interstitial silicon near the interface of SiO2 on Si3N4, 2.3 Å into the amorphous Si3N4 from interface 1, bonded to 2 N at charge +2, bonded to 1 N + 3 Si at charge -2 | HISS (remark: one site in one model; includes a wider rearrangement of the stack; the same calculation in HSE06 missed its lab check) | 0/-1 CTL referenced to the VBM of amorphous Si3N4: 3.45 eV
interstitial hydrogen near the interface between amorphous Al2O3 and the underlying amorphous Si3N4, 4.6 Å into the amorphous Al2O3 from interface 1, bonded to 1 O at charge +1, bonded to 1 Al at charge -1 | r2SCAN (remark: one site in one model; its depth differs with its charge; the same calculation in HSE06 missed its lab check) | +1/-1 CTL referenced to the VBM of amorphous Si3N4: 0.52 eV